According to HSE06 hybrid DFT, substitutional nickel on the aluminum site (Ni_Al) in yttrium aluminum garnet (Y₃Al₅O₁₂) (substitutional site 16a, coordination number 6 with O ligands, mean bond length at the site 1.92 Å) (remark: this method missed its lab check on levels) has a zero-phonon energy for electron capture at a centre of charge 0 of 4.20 eV, a lattice relaxation energy for electron capture by the 0 charge state of 1.42 eV, an average phonon energy ⟨ħω⟩ for electron trapping at a defect of charge 0 of 78 meV, a lower bound on the HR factor for electron capture at charge 0 of 18.2, a classical barrier for nonradiative electron capture in the 0 charge state of 1.35 eV and a photoluminescence peak energy for radiative recombination of a conduction-band electron with the defect in charge state 0 of 2.77 eV.
At the DD-RSH-CAM level, substitutional boron on the zirconium site (B_Zr) in triclinic hafnium zirconate in P1̄ (alloy with an ordered atomic arrangement) (remark: this method missed its lab check on levels) shows a zero-phonon energy for electron capture at a centre of charge 0 of 4.78 eV, a lattice relaxation energy for electron capture by the 0 charge state of 1.56 eV, an average phonon energy ⟨ħω⟩ for electron trapping at a defect of charge 0 of 59 meV, a lower bound on the HR factor for electron capture at charge 0 of 26.2, a classical barrier for nonradiative electron capture in the 0 charge state of 1.66 eV and a photoluminescence peak energy for radiative recombination of a conduction-band electron with the defect in charge state 0 of 3.22 eV.
According to DD-RSH-CAM, a potassium interstitial (Kᵢ) in cubic yttrium sesquioxide in Ia3̄ (remark: the carriers may be the host's own; a lower state may be missing; this method missed its lab check on levels) has a zero-phonon transition energy for hole capture by the q = 0 defect of 5.84 eV, a reorganization energy for hole capture by the q = 0 defect of 1.33 eV, an average phonon energy ⟨ħω⟩ for hole trapping at a defect of charge 0 of 53 meV, a lower bound on the Huang–Rhys factor S for hole capture in charge state 0 of 25.2, a classical activation energy for non-radiative capture of a hole by the defect with charge 0 of 3.84 eV and a luminescence peak if a centre of charge 0 captures a hole radiatively of 4.52 eV.
According to HSE06 hybrid DFT, a platinum interstitial (Ptᵢ) in β-trisilicon tetranitride (remark: a lower state may be missing; this method missed its lab check on levels) has a zero-phonon energy for electron capture at a centre of charge +1 of 3.92 eV, a lattice relaxation energy for electron capture by the +1 charge state of 1.41 eV, an average phonon energy ⟨ħω⟩ for electron trapping at a defect of charge +1 of 55 meV, a classical barrier for nonradiative electron capture in the +1 charge state of 1.12 eV, a photoluminescence peak energy for radiative recombination of a conduction-band electron with the defect in charge state +1 of 2.51 eV and a spectral width of the emission at T = 300 K (e⁻ capture, initial q = +1) of 0.74 eV.
According to r²SCAN with HSE06 band edges, substitutional scandium on the germanium site (Sc_Ge) in tetragonal GeSi₃ in P4̄m2 (alloy with an ordered atomic arrangement) (remark: a charge may not be stable; this method missed its lab check on levels) has a zero-phonon energy for electron capture at a centre of charge 0 of 0.57 eV, a lattice relaxation energy for electron capture by the 0 charge state of 0.19 eV, an average phonon energy ⟨ħω⟩ for electron trapping at a defect of charge 0 of 26 meV, a lower bound on the HR factor for electron capture at charge 0 of 7.3, a classical barrier for nonradiative electron capture in the 0 charge state of 0.19 eV and a spectral width of the emission at T = 300 K (e⁻ capture, initial q = 0) of 0.24 eV.
According to DD-RSH-CAM, substitutional germanium on the tin site (Ge_Sn) in rutile tin(IV) oxide has a zero-phonon energy for electron capture at a centre of charge +1 of 2.75 eV, a lattice relaxation energy for electron capture by the +1 charge state of 1.42 eV, an average phonon energy ⟨ħω⟩ for electron trapping at a defect of charge +1 of 51 meV, a lower bound on the HR factor for electron capture at charge +1 of 28.1, a classical barrier for nonradiative electron capture in the +1 charge state of 0.31 eV and a photoluminescence peak energy for radiative recombination of a conduction-band electron with the defect in charge state +1 of 1.33 eV.
According to HSE06 hybrid DFT, substitutional manganese on the silicon site (Mn_Si) in zinc-blende GeSi in F4̄3m (remark: this method missed its lab check on levels) has a zero-phonon energy for electron capture at a centre of charge 0 of 0.63 eV.
According to r²SCAN with HSE06 band edges, Bi on Ga's site in ZnInGaO4 in R3m has a zero-phonon transition energy for hole capture by the q = 0 defect of 1.52 eV, a reorganization energy for hole capture by the q = 0 defect of 0.74 eV, an average phonon energy ⟨ħω⟩ for hole trapping at a defect of charge 0 of 62 meV, a lower bound on the Huang–Rhys factor S for hole capture in charge state 0 of 11.9, a classical activation energy for non-radiative capture of a hole by the defect with charge 0 of 0.20 eV and an emission FWHM at 300 K for hole capture in charge state 0 of 0.55 eV.
According to DD-RSH-CAM, a boron interstitial (Bᵢ) in rutile titanium(IV) oxide (remark: a lower state may be missing; this method missed its lab check on levels) has a zero-phonon transition energy for hole capture by the q = +2 defect of 3.37 eV, a reorganization energy for hole capture by the q = +2 defect of 1.19 eV, an average phonon energy ⟨ħω⟩ for hole trapping at a defect of charge +2 of 83 meV, a lower bound on the Huang–Rhys factor S for hole capture in charge state +2 of 14.5, a classical activation energy for non-radiative capture of a hole by the defect with charge +2 of 1.00 eV and a luminescence peak if a centre of charge +2 captures a hole radiatively of 2.18 eV.
According to HSE06 hybrid DFT, substitutional carbon on the sulfur site (C_S) in molybdenite (moly disulfide) in P6₃/mmc has a zero-phonon energy for electron capture at a centre of charge 0 of 0.77 eV, a lattice relaxation energy for electron capture by the 0 charge state of 0.10 eV, an average phonon energy ⟨ħω⟩ for electron trapping at a defect of charge 0 of 56 meV, a lower bound on the HR factor for electron capture at charge 0 of 1.8, a classical barrier for nonradiative electron capture in the 0 charge state of 1.12 eV and a photoluminescence peak energy for radiative recombination of a conduction-band electron with the defect in charge state 0 of 0.67 eV.
At the HSE06 hybrid DFT level, Sn on W's site in 2H-WSe2 in P63/mmc shows a zero-phonon energy for electron capture at a centre of charge 0 of 0.95 eV, a lattice relaxation energy for electron capture by the 0 charge state of 0.06 eV, a photoluminescence peak energy for radiative recombination of a conduction-band electron with the defect in charge state 0 of 0.88 eV and a spectral width of the emission at T = 300 K (e⁻ capture, initial q = 0) of 0.13 eV.
According to HSE06 hybrid DFT, substitutional vanadium on the gallium site in zinc-blende gallium monophosphide (remark: this method missed its lab check on levels) has a zero-phonon transition energy for hole capture by the q = -1 defect of 1.61 eV, a reorganization energy for hole capture by the q = -1 defect of 0.21 eV, an average phonon energy ⟨ħω⟩ for hole trapping at a defect of charge -1 of 29 meV, a lower bound on the Huang–Rhys factor S for hole capture in charge state -1 of 7.1, a classical activation energy for non-radiative capture of a hole by the defect with charge -1 of 2.36 eV and a luminescence peak if a centre of charge -1 captures a hole radiatively of 1.40 eV.
According to r²SCAN with HSE06 band edges, Pt on Zr's site in ZrO2 in Pca21 (remark: a charge may not be stable) has a zero-phonon transition energy for hole capture by the q = -1 defect of 2.85 eV, a reorganization energy for hole capture by the q = -1 defect of 1.35 eV, an average phonon energy ⟨ħω⟩ for hole trapping at a defect of charge -1 of 43 meV, a lower bound on the Huang–Rhys factor S for hole capture in charge state -1 of 31.1, a classical activation energy for non-radiative capture of a hole by the defect with charge -1 of 0.42 eV and an emission FWHM at 300 K for hole capture in charge state -1 of 0.69 eV.
According to r²SCAN with HSE06 band edges + a polaron self-interaction correction, substitutional rhodium on the silicon site (Rh_Si) in 3C-carborundum in F4̄3m has a zero-phonon transition energy for hole capture by the q = 0 defect of 1.52 eV, a reorganization energy for hole capture by the q = 0 defect of 0.27 eV, an average phonon energy ⟨ħω⟩ for hole trapping at a defect of charge 0 of 83 meV, a lower bound on the Huang–Rhys factor S for hole capture in charge state 0 of 3.3, a classical activation energy for non-radiative capture of a hole by the defect with charge 0 of 1.44 eV and an emission FWHM at 300 K for hole capture in charge state 0 of 0.37 eV.
At the r²SCAN with HSE06 band edges level, Ta on Te's site in alpha-TeO2 in P41212 (remark: this method missed its lab check on levels) shows a zero-phonon transition energy for hole capture by the q = -1 defect of 2.46 eV, a reorganization energy for hole capture by the q = -1 defect of 0.84 eV, an average phonon energy ⟨ħω⟩ for hole trapping at a defect of charge -1 of 46 meV, a lower bound on the Huang–Rhys factor S for hole capture in charge state -1 of 18.2, a classical activation energy for non-radiative capture of a hole by the defect with charge -1 of 0.79 eV and an emission FWHM at 300 K for hole capture in charge state -1 of 0.55 eV.
According to HSE06 hybrid DFT, Zr on B's site in cubic BAs in F-43m (remark: this method missed its lab check on levels) has a zero-phonon transition energy for hole capture by the q = 0 defect of 1.29 eV, a reorganization energy for hole capture by the q = 0 defect of 0.24 eV, an average phonon energy ⟨ħω⟩ for hole trapping at a defect of charge 0 of 31 meV, a lower bound on the Huang–Rhys factor S for hole capture in charge state 0 of 7.6, a classical activation energy for non-radiative capture of a hole by the defect with charge 0 of 1.14 eV and a luminescence peak if a centre of charge 0 captures a hole radiatively of 1.05 eV.
According to HSE06 hybrid DFT, substitutional magnesium on the gallium site (Mg_Ga) in beta-gallium sesquioxide in C2/m (4i Wyckoff site, 6 O neighbours, mean distance 2.00 Å) (remark: a lower state may be missing; not checked against measurements) has a zero-phonon energy for electron capture at a centre of charge 0 of 3.43 eV, a lattice relaxation energy for electron capture by the 0 charge state of 1.27 eV, an average phonon energy ⟨ħω⟩ for electron trapping at a defect of charge 0 of 54 meV, a lower bound on the HR factor for electron capture at charge 0 of 23.6, a classical barrier for nonradiative electron capture in the 0 charge state of 0.92 eV and a photoluminescence peak energy for radiative recombination of a conduction-band electron with the defect in charge state 0 of 2.16 eV.
According to DD-RSH-CAM, substitutional chlorine on the oxygen site (Cl_O) in LiNbO3-type lithium metatantalate (remark: this method missed its lab check on levels) has a zero-phonon transition energy for hole capture by the q = 0 defect of 5.87 eV, a reorganization energy for hole capture by the q = 0 defect of 1.07 eV, an average phonon energy ⟨ħω⟩ for hole trapping at a defect of charge 0 of 88 meV, a lower bound on the Huang–Rhys factor S for hole capture in charge state 0 of 12.2, a classical activation energy for non-radiative capture of a hole by the defect with charge 0 of 5.40 eV and a luminescence peak if a centre of charge 0 captures a hole radiatively of 4.80 eV.
At the HSE06 hybrid DFT level, substitutional hydrogen on the oxygen site (H_O) in B-ditantalum pentoxide in C2/c (8f Wyckoff site, 2 Ta neighbours, mean distance 1.92 Å) (remark: this method missed its lab check on levels) shows a zero-phonon transition energy for hole capture by the q = 0 defect of 4.42 eV, a reorganization energy for hole capture by the q = 0 defect of 0.79 eV, an average phonon energy ⟨ħω⟩ for hole trapping at a defect of charge 0 of 95 meV, a lower bound on the Huang–Rhys factor S for hole capture in charge state 0 of 8.3, a classical activation energy for non-radiative capture of a hole by the defect with charge 0 of 4.14 eV and a luminescence peak if a centre of charge 0 captures a hole radiatively of 3.63 eV.
At the DD-RSH-CAM level, substitutional silicon on the phosphorus site (Si_P) in zinc-blende indium monophosphide in F4̄3m (remark: a charge may not be stable; this method missed its lab check on levels) shows a zero-phonon energy for electron capture at a centre of charge 0 of 1.06 eV, a lattice relaxation energy for electron capture by the 0 charge state of 0.17 eV, an average phonon energy ⟨ħω⟩ for electron trapping at a defect of charge 0 of 29 meV, a lower bound on the HR factor for electron capture at charge 0 of 5.9, a classical barrier for nonradiative electron capture in the 0 charge state of 1.17 eV and a photoluminescence peak energy for radiative recombination of a conduction-band electron with the defect in charge state 0 of 0.89 eV.
According to HSE06 hybrid DFT, Pd on Si's site in α-quartz SiO2 in P3221 has a zero-phonon energy for electron capture at a centre of charge 0 of 5.11 eV, a lattice relaxation energy for electron capture by the 0 charge state of 1.07 eV, an average phonon energy ⟨ħω⟩ for electron trapping at a defect of charge 0 of 102 meV, a classical barrier for nonradiative electron capture in the 0 charge state of 3.81 eV, a photoluminescence peak energy for radiative recombination of a conduction-band electron with the defect in charge state 0 of 4.04 eV and a spectral width of the emission at T = 300 K (e⁻ capture, initial q = 0) of 0.79 eV.
According to HSE06 hybrid DFT, a boron interstitial (Bᵢ) in zeta-diniobium pentoxide (remark: a lower state may be missing; this method missed its lab check on levels) has a zero-phonon transition energy for hole capture by the q = +2 defect of 3.42 eV, a reorganization energy for hole capture by the q = +2 defect of 0.83 eV, an average phonon energy ⟨ħω⟩ for hole trapping at a defect of charge +2 of 94 meV, a lower bound on the Huang–Rhys factor S for hole capture in charge state +2 of 8.8, a classical activation energy for non-radiative capture of a hole by the defect with charge +2 of 2.04 eV and a luminescence peak if a centre of charge +2 captures a hole radiatively of 2.60 eV.
At the HSE06 hybrid DFT level, Ru on Si's site in Si2ON2 in Cmc21 shows a zero-phonon transition energy for hole capture by the q = -1 defect of 3.58 eV, a reorganization energy for hole capture by the q = -1 defect of 1.15 eV, an average phonon energy ⟨ħω⟩ for hole trapping at a defect of charge -1 of 81 meV, a lower bound on the Huang–Rhys factor S for hole capture in charge state -1 of 14.2, a classical activation energy for non-radiative capture of a hole by the defect with charge -1 of 1.28 eV and a luminescence peak if a centre of charge -1 captures a hole radiatively of 2.43 eV.
According to HSE06 hybrid DFT, substitutional zirconium on the boron site (Zr_B) in cubic boron nitride (remark: not converged with the cell's size; this method missed its lab check on levels) has a zero-phonon transition energy for hole capture by the q = 0 defect of 4.69 eV, a reorganization energy for hole capture by the q = 0 defect of 0.55 eV, an average phonon energy ⟨ħω⟩ for hole trapping at a defect of charge 0 of 111 meV, a lower bound on the Huang–Rhys factor S for hole capture in charge state 0 of 5.0, a classical activation energy for non-radiative capture of a hole by the defect with charge 0 of 7.78 eV and a luminescence peak if a centre of charge 0 captures a hole radiatively of 4.14 eV.